{"compound": "unsupported (10-10) nanosheet of 6 cation layers taken from the wurtzite polymorph of ZnO (P6_3mc)", "system": "2×1 cell, with 1 × (O replaced by 2 Cl) on each face per 34 Å² cell", "method": "r²SCAN+rVV10", "remark": "not checked against measurements; the k-mesh can miss a band edge", "ionisation energy (mean of both faces) [eV]": 7.12, "EA (average of both surfaces) [eV]": 5.61, "calculated bandgap (counting any surface states) [eV]": 1.51}
{"compound": "a free-standing (011) film of 3 cation layers cut from non-polar orthorhombic (Pbcn) Hf0.5Zr0.5O2", "system": "indexed on a 4.9 × 5.7 × 5.2 Å cell, Hf and Zr in alternate planes, bare", "method": "one-shot HSE06 on r²SCAN+rVV10 orbitals and geometries", "remark": "this method missed its lab check; it may have no barrier to the lower form; only metastable; the k-mesh can miss a band edge", "bulk-based ionization potential (IP) of the surface with higher E_vac [eV]": 7.89, "depth of the bulk valence band maximum below the lower of the two surface vacuum levels [eV]": 7.46}
{"compound": "a free-standing (001) film of 4 cation layers cut from polar orthorhombic (Pca21) ZrO2", "system": "polar axis c, with 2 H2O taken up on each face per 27 Å² cell, faces named by its polarization as cut", "method": "r²SCAN+rVV10", "remark": "not checked against measurements; the film left that phase as it relaxed, and what it became depends on the search; sensitive to the arrangement of H; the k-mesh can miss a band edge", "surface ionization energy at the positive end of the polarization [eV]": 5.22, "IP (P⁻ surface) [eV]": 5.23, "electron affinity E_vac − EC on the side with positive bound polarization charge [eV]": 0.71, "electron affinity (negative polarization face) [eV]": 0.73, "calculated bandgap (counting any surface states) [eV]": 4.50}
{"compound": "a free-standing (-101) film of 8 cation layers cut from monoclinic (P21/c) HfO2", "system": "at +3% biaxial strain, bare", "method": "HSE06 on r²SCAN+rVV10 geometries", "remark": "not checked against measurements; the k-mesh can miss a band edge", "ionisation energy (mean of both faces) [eV]": 7.23, "EA (average of both surfaces) [eV]": 1.56, "calculated bandgap (counting any surface states) [eV]": 5.67}
{"compound": "free-standing (100)-cut slab of Pbca TiO2 (brookite) containing 6 layers of metal atoms", "system": "1 oxygen per 28 Å² of each face exchanged for 2 chlorine apiece, indices for lattice parameters 9.2, 5.4 and 5.1 Å", "method": "HSE06 on r²SCAN+rVV10 geometries", "remark": "not checked against measurements; the k-mesh can miss a band edge", "ionisation energy (mean of both faces) [eV]": 8.59, "EA (average of both surfaces) [eV]": 5.46, "calculated bandgap (counting any surface states) [eV]": 3.14}
{"compound": "cubic MgO (110) slab model (rock salt, Fm-3m, 10 cation layers, no substrate)", "system": "2×2 cell, with 1 × (3 O replaced by 2 N) on each face per 50 Å² cell", "method": "r²SCAN+rVV10", "remark": "the same calculation in HSE06 missed its lab check; the k-mesh can miss a band edge", "IP (bulk VBM, average of both sides) [eV]": 5.69}